Computed values

Compound	Symmetry	System	Method	Result
Rb₃Ag₂CdCl₉	P3̄m1	-	r²SCAN+rVV10	N(E_F) 0.22 per eV per atom
Pd₅AuIn₂	Pbam	-	DFT-r2SCAN	average volume per atom 16.3 Å³/atom
SrPuIrO₆	P3̄1c	-	r²SCAN+U	average Bader volume of Sr 17.8 Å^3; average Bader volume of Pu 15.4 Å^3; average Bader volume of Ir 11.4 Å^3; average Bader volume of O 15.4 Å^3
BaLa₃Ru	C2/m	recoil-free γ-ray resonance absorption by ruthenium-99	DFT-r2SCAN	Ru isomer shift relative to Ru metal 0.24 mm/s; eQV_zz(Ru) 0.57 mm/s; V_zz(Ru) 7.32 ×10²¹ V/m²; EFG asymmetry (Ru) 0.85
CaGe(PO4)2	C2/c	-	DFT-r2SCAN	DOS effective mass m_d* of the conduction band 0.72 mₑ; N_C (300 K) 1.5e+19 per cm³; energy separation to the next conduction band 0.22 eV; effective mass of a hole (m*_h) 2.1 mₑ; effective hole mass for density of states calculations 2.5 mₑ; N_V (300 K) 9.9e+19 per cm³
Y4In2O	P21/m	-	DFT-r2SCAN	bulk modulus B_0 58 GPa
KAl9O14	P21/c	-	DFT-r2SCAN	single-crystal elastic constant C11 253 GPa; single-crystal elastic constant C12 99.5 GPa; single-crystal elastic constant C13 117 GPa; single-crystal elastic constant C22 247 GPa; single-crystal elastic constant C23 127 GPa; single-crystal elastic constant C33 322 GPa
La₄Bi₂PSe	P2/m	-	r²SCAN+rVV10	⟨q_Bader⟩(La) 1.59 e; ⟨q_Bader⟩(Bi) -1.55 e; ⟨q_Bader⟩(P) -1.82 e; ⟨q_Bader⟩(Se) -1.44 e
C₄H₈AgNO₄S₂	P2₁/c	-	DFT-HSE06	calculated energy band gap 3.82 eV
Y2Ni4RuGa3	P-4m2	99Ru Mössbauer spectrum	DFT-r2SCAN	Ru isomer shift relative to Ru metal -0.17 mm/s; eQV_zz(Ru) -0.29 mm/s; V_zz(Ru) -3.69 ×10²¹ V/m²; EFG asymmetry (Ru) 0.00
Cu₆AuAl	P6̄m2	-	DFT-r2SCAN	average Bader volume of Cu 12.4 Å^3; average Bader volume of Au 17.8 Å^3; average Bader volume of Al 8.7 Å^3
C₄₀H₂₄CuN₆O₆	P1̄	-	r²SCAN+rVV10	single-crystal elastic constant C24 -0.3 GPa; single-crystal elastic constant C25 2.9 GPa; single-crystal elastic constant C26 1.1 GPa; single-crystal elastic constant C34 0.4 GPa; single-crystal elastic constant C35 7.7 GPa; single-crystal elastic constant C36 4.1 GPa